Simulation summary

When Cd5Hg3Se6Te2 (space group R3m) is calculated with DFT (PBEsol), the cell volume per atom is 30 Å3/atom.